Simulation summary

With r²SCAN with the RPA's correction, we obtain for a neutral Co vacancy in Co2AlGe in Fm-3m a RPA-corrected cobalt vacancy formation energy of 0.24 eV.